DFT results

With optB88-vdW, we obtain for tetragonal Ru2LaGeP in No. 107 an enthalpy of formation of -0.84 eV/atom.

With DFT (LDA), we obtain for trigonal Mg5CaAs4 in No. 164 an enthalpy of formation of -0.81 eV/atom.

With PET-MAD-S 1.6 (machine-learned potential), we obtain for SrNbIr2Al in I-4m2 an enthalpy of formation of -0.66 eV/atom.

Calculations on tetragonal ZnMgSi2Sb4 in No. 82 with DFT-PBEsol yield an enthalpy of formation of 0.03 eV/atom.

With DFT-r2SCAN, we obtain for tetragonal Zn2PtBaSi in No. 107 an enthalpy of formation of -0.55 eV/atom.

With BLYP, we obtain for rhombohedral PtNiF6 in No. 148 an enthalpy of formation of -1.66 eV/atom.

Calculations on trigonal Ge2S3Te in No. 156 with r2SCAN+rVV10 yield an enthalpy of formation of -0.21 eV/atom.

Calculations on trigonal Mo4S3SeTe4 in No. 156 with BEEF-vdW yield an enthalpy of formation of -0.32 eV/atom.

With PET-OMat-S (machine-learned potential), we obtain for cubic SnZnCaBa in No. 216 an enthalpy of formation of -0.46 eV/atom.

Calculations on BaZn3Si in R3m with BEEF-vdW yield an enthalpy of formation of -0.08 eV/atom.

Calculations on monoclinic Sn3HfS6Se2 in No. 12 with r2SCAN+SOC (remark: doubtful: it includes the strain energy of another functional's geometry) yield an enthalpy of formation of -0.75 eV/atom.

Calculations on tetragonal AuKF4 in No. 140 with DFT-PBEsol yield an enthalpy of formation of -1.79 eV/atom.